When an O atom (bonded to 1 In and 2 Zn; 2.79 Å from the defect) at an O vacancy (charge 0; the missing O was bonded to 2 Ga and 1 Zn; nearest metals Ga at 2.1 Å, Ga at 2.4 Å, Zn at 2.6 Å, In at 3.6 Å and In at 3.6 Å) in low-density non-crystalline InGaZnO4 (mass density 4.75 g/cm³) is calculated with r2SCAN (remark: such values missed their lab check; a learned potential made the glass), the ¹⁷O quadrupolar coupling constant C_Q is 5.06 MHz and the quadrupolar asymmetry is 0.29.